First-principles data

Within DFT (PBE), tetragonal ZrSiO4 (P-42_1m) is found to have a softest optical mode frequency at q = 0 (negative if unstable) of 36.08 cm⁻¹, a mean electronic dielectric constant ε∞ of 4.617, a mean long-wavelength refractive index of 2.149 and a birefringence Δn (ne − no) of 0.108. In the lab, ZrSiO4 (phase not stated) shows an electronic permittivity of 3.8 (refractive index squared). In the lab, ZrSiO4 (zircon, I41/amd) shows a refractive index of 1.97 (approximate mean index) and a size of the birefringence of 0.055 (single crystal, visible).
Within SevenNet-0 (machine-learned potential), half-Heusler BiPtY is found to have a softest optical mode frequency at q = 0 (negative if unstable) of 102.2 cm⁻¹.
Within DFT (PBEsol), a sheet of CdI2 is found to have a softest optical mode frequency at q = 0 (negative if unstable) of 51.65 cm⁻¹.
Within GFN1-xTB (tight binding), InN (-2.25% biaxial strain in the (10-10) plane) is found to have a softest optical mode frequency at q = 0 (negative if unstable) of 65.87 cm⁻¹.
Within DFT (PBE), tetragonal CdTl2GeTe4 (I-42m) (+2% uniaxial strain along [001]) is found to have a softest optical mode frequency at q = 0 (negative if unstable) of 20.02 cm⁻¹.
wurtzite ZnTe was studied in DFT (PBEsol), where its softest optical mode frequency at q = 0 (negative if unstable) equals 44.17 cm⁻¹.
Within DFT-LDA, diamond (C) (-2% uniaxial strain along [001]) is found to have a softest optical mode frequency at q = 0 (negative if unstable) of 1340 cm⁻¹.
A sheet of MoSSe (+1.2% biaxial strain in its plane) was studied in DFT (PBEsol), where its softest optical mode frequency at q = 0 (negative if unstable) equals 119.7 cm⁻¹.